First-principles data

With r²SCAN, we obtain for Ag2Sb (C2/m) an electronic density of states N(EF) with SO coupling of 0.33 per eV per atom.